DFT results

1. PdMn2S4 in C2/m: HSE06 calculated VBM–CBM gap 0.00 eV
2. NpK6O6 in R-3: HSE06 calculated VBM–CBM gap 4.16 eV
3. Al2SrTe4 in Cccm: r²SCAN + spin-orbit coupling VB spin splitting 0.00 meV, spin-splitting coefficient αVB 0.00 eV Å, energy separation of the spin-split conduction bands 0.00 meV, SOC-induced spin-splitting parameter α (conduction band) 0.00 eV Å
4. SnAcRbS3 in P21/m: r²SCAN+rVV10 shifted to the HSE06 gap long-wavelength limit of the optical refractive index n∞ 2.35, ε∞ 5.51, refractive index n (λ = 589 nm) 2.52, long-wavelength Δn 0.375, birefringence at a wavelength of 589 nm 0.788, absorption threshold for vertical transitions at α = 1 μm⁻¹ 1.81 eV
5. OsPaCo2O8 in Cmmm: r²SCAN+U mh* (∥ c) 0.73 mₑ, hole effective mass along b 1.0 mₑ
6. La2Ir12P7 in P-6: r2SCAN density of electronic states at εF 0.55 per eV per atom
7. Ba4SiI4 in C2/m: r²SCAN+rVV10 electron m* (∥ b) 0.32 mₑ, electron effective mass along a direction 20° from [100] 0.43 mₑ, electron effective mass at 20° from the normal to the ab plane 1.2 mₑ
8. CrBiF5 in C2/c: r²SCAN+U average partial charge on bismuth by Bader partitioning 2.28 e, average partial charge on chromium by Bader partitioning 1.62 e, average partial charge on fluorine by Bader partitioning -0.78 e
9. La4SbP3 in Pmmm: r²SCAN+rVV10 volume per atom 29.5 Å³ per atom
10. Sn5In in Cmmm: r2SCAN In–Sn nearest-neighbor distance 3.24 Å, shortest Sn–Sn bond length 3.24 Å
11. SnGaIr2Ba in P4/nmm: r2SCAN incompressibility 108 GPa
12. In2NbZr3 in Cmmm: r2SCAN volume-normalised absorption cross-section of a small spherical particle in water over 400–700 nm 11 μm²/μm³, volume-normalised absorption cross-section of a small spherical particle in water over 700–1350 nm 4.0 μm²/μm³